Q: What does DFT-PBE give for ordered CdSe0.5Te0.5 in #156?
A: The volume is 33 Å³ per atom.